Calculated properties

Q: What does r²SCAN give for Mn substituting for W in hP12-WB2 (P63/mmc) (1 in 16)?
A: The lattice constant a is 3.004 Å, the lattice constant c is 13.90 Å, the mean distance from the doped site to its 10 nearest neighbours is 2.300 Å and the change in volume per atom is -0.910 %.

Task: estimate the HSE result for a neutral vacancy on the Al sublattice (V_Al) in AlCrF6 (R-3) (32-atom supercell).
Answer: computed gap between filled and empty levels 2.940 eV, net spin moment of the cell 9 μB and largest spin moment on one atom 2.579 μB